DFT results

We ran r2SCAN on N-on-O substitution near the SiO₂/polar Al₀.₂₅Ga₀.₇₅N interfaces (2.1 Å into the amorphous SiO2 from interface 2, the N face, (000-1), of Al0.25Ga0.75N against SiO2, at a site bonded to 1 Ga + 1 Si, Fermi level at the VBM of Al0.25Ga0.75N, against N2 molecules and O2 molecules) (remark: one site in one model; not checked against measurements) and found that its formation energy (charge +2) is 3.82 eV, its formation energy (charge +1) is 4.10 eV, its formation energy (charge 0) is 4.96 eV and its formation energy (charge -1) is 6.71 eV.

When InAlP2 (P-4m2) with Mg on 12.5% of the In sites (1.4×10²¹ cm⁻³) (ordered alloy, periodic array of neutral dopants, at the undoped r2SCAN lattice, no spin-orbit coupling) is calculated with TASK on r2SCAN geometries (remark: not checked against measurements), the number of free holes per dopant is 1.

When substitutional Sn on Si sites at the (113) twin boundary of C54-TiSi₂ (substituting for Si 2.1 Å from the boundary plane, one solute atom per 0.72 nm², with a the shortest axis and c the longest) is calculated with r2SCAN (remark: not checked against measurements), the segregation energy from a substitutional site in bulk TiSi2 (negative if bound) is -0.33 eV.

When atomic H adsorbed on Ni/Si-terminated NiSi(111) precovered with 1.3 (EtCp) per nm² (1.54 nm² cell) is calculated with optB88-vdW//rev-vdW-DF2 (remark: the same calculation in rev-vdW-DF2 missed its lab check on clean surfaces; the clean surface's cell may differ in width), the change in adsorption energy from the clean surface (positive if weaker) is -0.02 eV.

We ran r2SCAN on a Si dangling bond (backed by two C and one O) with added H near the interface of SiO2 on 3C-SiC(001) (0.7 Å into the 3C-SiC from interface 1) (remark: one site in one model; shallow levels aren't counted; a lower structure may be missing) and found that its stable charge across the gap of 3C-SiC is 0.00 e.

We ran DD-PBE0 on HSE06 geometries on F replacing O paired with Ti replacing Hf in monoclinic HfO₂ (charge 0, spin 1/2, on the O site with 3 Hf at a mean 2.08 Å, about C1 symmetry, nucleus: Ti with 6 O at 2.00 to 2.32 Å and 1 F at 2.21 Å, part of the defect and with the most spin) and found that its net spin on the atom (in its Voronoi cell) is 0.909 electrons.

When the Si(SiH₃)(OH)₂-H + CH3COOOH + HF reaction in water oxidizing the Si-H bond (silicon cluster model) (3 further explicit waters, etchant at 1 mol/L, its parts already together, an alternative to the lowest path found, one-step oxidation) is calculated with PBE0-D3(BJ)/SMD//B3LYP-D4 (remark: this method missed its lab check), the Gibbs energy barrier at 25 °C (largest rise from the reactants or any minimum reached first) is 93.6 kJ/mol.

We ran harmonic transition-state theory on RPBE//rev-vdW-DF2 on RuOF₄* → RuOF₃* + F* on Ru(0001) precovered with 13.8 Al/nm² (1.02 nm² cell) (remark: may be too fast, as any rise to the separated fragments isn't counted; further bonds break past the saddle) and found that its log10 of the reaction probability per collision from the gas (300 °C) is 0.0.

When an F atom (bonded to Ti of the surface; accepting an H bond from N; one of 2 alike) of reacted SF6 (split into F4S (with no bond to the surface) and 2 × F (on Ti)) on fully NH-covered TiN(111), with NH on the N sites that continue the bulk lattice (coverage 1.08 per nm²) is calculated with RPBE ΔSCF on r2SCAN+rVV10 geometries (remark: its lab check passed, but had no case like this; an idealized termination; other products may be lower), the core-level F 1s binding energy (from the Fermi level, calibrated to one measured line) is 683.86 eV.

We ran HSE06-D3(BJ)//r2SCAN+rVV10 on the ligand transfer F* + Hacac → acac* + HF, which hands acac to a top In atom (originally bonded to 3 O and 3 F) on fluorinated (111)-oriented slab of bixbyite In₂O₃ with 3.4 × 10¹⁴ fluorine atoms per cm² (1.78 nm² cell) (remark: r2SCAN+rVV10 missed its lab check on barriers; a barrierless path may exist; a higher saddle may lie on the way; a more strongly bound state lies off this path; no saddle was found; the barrier may be largely the molecule's release from another site; the ligand ends on another atom; the reagent may bind far more strongly at the surface's O) and found that its overall barrier (largest rise from any state to a later one, desorption included) is 0.53 eV.

We ran r2SCAN on an unsupported 2.91-nm-thick nanosheet with (101̄0) faces, made of Al₃Cu₂ (P3̄m1) (25 atomic layers, both faces Al-terminated, 300 K, current along [1-210]) (remark: not checked against measurements) and found that its ballistic conductance per width is 19.8 G₀/nm, its ballistic conductance per cross-sectional area is 0.526 ×10¹⁵ S/m², its ratio to the bulk's ballistic conductance per area is 0.962 and its ratio to the bulk's conductivity (at the same constant relaxation time) is 0.736.

We ran PBEsol on HSE06 geometries on Os on C's site in C (Fd-3m) (charge +1, spin 1/2, about D2d symmetry, nucleus: C with 4 C at 1.54 to 1.56 Å, 2.97 Å from the atom with the most spin, mean of 4 alike) (remark: not a gapped ground state in this method) and found that its isotropic ¹³C hyperfine coupling a is -0.57 MHz, its axial ¹³C hyperfine coupling b (A∥ = a + 2b) is 0.62 MHz and its net spin on the atom (in its Voronoi cell) is 0.002 electrons.